Sc on Hf's site near the interface of monoclinic HfO2(001) on amorphous SiO2, 1.1 Å into the monoclinic HfO2 from interface 2, at a site bonded to 7 O | r²SCAN (remark: one site in one model; a metastable level in HSE06; the same calculation in HSE06 missed its lab check) | trap energy above the monoclinic HfO2 valence band, 0/-1 transition: 0.66 eV